Calculated properties

Compound	Space group	System	Functional	Remark	Fractional contribution of the defect's hydrogen atom to the kinetic energy of the mode	Squared amplitude of the normalised mass-weighted eigenvector on one N atom at a distance of 1.04 Å from the defect H	Angle between the c axis and the displacement of the defect H atom [deg]
beta-Si3N4	P63/m	Mg on Si's site next to interstitial H, charge -1, C1 symmetry, local vibrational mode: the 2nd highest of 3 found about its light atoms, a bend or wag of H across its bond to N	r²SCAN	further local modes may be missing	0.89	0.08	89